Simulation summary

At the r2SCAN meta-GGA level, Ca2YNbO6 [C2/m] shows a hole effective mass at 8° from the normal to the ab plane of 3.4 m_0, a mh* (∥ b) of 3.9 m_0 and an effective mass of holes at 8° to the a-axis of 5.5 m_0. According to r2SCAN meta-GGA, PdPtAgSn [F-43m] has a ħω_p (intraband, unscreened) of 7.51 eV, a localized surface plasmon resonance quality factor −ε1/ε2 at 633 nm of 0.80, a percentage of solar radiation absorbed by an opaque slab of 30 %, a visible light transmittance of a 10 nm film of 49 % and a mean imaginary dielectric constant ε₂ due to interband transitions at wavelengths of 800 to 2500 nm of 13. According to r2SCAN meta-GGA, NiAgAs2 [P-3m1] has a spectral reflectance R(λ) at 450 nm of 55 %, a spectral reflectance R(λ) at 550 nm of 62 %, a spectral reflectance R(λ) at 633 nm of 63 % and a spectral reflectance R(λ) at 650 nm of 63 %. According to r2SCAN meta-GGA, Ba2Pd6PtP [C2/m] has an optical dielectric constant (real part, 633 nm) of 3.0 and an imaginary part of the dielectric constant at a wavelength of 633 nm of 20. At the r2SCAN meta-GGA level, Ir4AgB3 [Pmmm] shows a wavelength at the reflectance minimum of 530 nm and a reflectivity at the dip of 43 %. At the r2SCAN meta-GGA level, K4P2S6·4H2O [P2_1/c] shows a stiffness coefficient c46 of 4.9 GPa. At the r2SCAN meta-GGA level, Ni12GaSb3 [P4/mmm] shows an optical dielectric constant (real part, 633 nm) of -12 and an imaginary part of the dielectric constant at a wavelength of 633 nm of 22. According to r2SCAN meta-GGA, Mg2Pt2Al [C2/c] has an optical dielectric constant (real part, 633 nm) of -4.5 and an imaginary part of the dielectric constant at a wavelength of 633 nm of 15.